Computed values

## bare monoclinic ZrO2(-111), C atom (bonded to 3 H and C) of intact adsorbed EtSH, coverage 0.75 per nm²
r2SCAN ΔSCF on r2SCAN+rVV10 geometries results
remark: not checked against measurements
C 1s XPS chemical shift from C bound to 3 H and one C in gas-phase CH3CH2SH: -0.74 eV
initial-state part of the C 1s shift (relative to C bonded to 3 H and C in gaseous EtSH): 0.41 eV
final-state (screening) part of the C 1s shift (relative to C bonded to 3 H and C in gaseous EtSH): -1.15 eV